Simulation summary

MS2 run on ordered Ge0.75Si0.25 (11-20) surface (space group R3m, No. 160), d_slab = 7.9 Å, hydrogen termination (remark: doubtful: it includes the strain energy of another functional's geometry) finished: surface energy γ relative to the bulk crystal and gas-phase H2 = 0.214 J/m²
PBEsol run on ε-Bi2O3 (001) surface, film thickness 8.4 Å finished: electron affinity χ = 4.69 eV
PET-OMat-S (machine-learned potential) run on LiRh2As (space group Fm-3m), Pt substituting for Rh, 1 in 16 finished: ΔE_sub = 0.61 eV
PBE run on Pt2Ni2GeSi3 (space group P4mm, No. 99), antimony at the silicon position (next to 4 Ge, 5 Ni and 1 Pt), -2% biaxial strain in the (001) plane, 1/12 doping finished: a-axis length = 3.291 Å, lattice parameter c = 10.19 Å, avg. dopant–NN distance (10 neighbors) = 2.749 Å, relative change in volume per atom = 1.815 %